Q: What does HSE06 hybrid DFT give for Li1 Na3 O16 Re4 (P2/m)?
A: The calculated E_gap is 5.96 eV.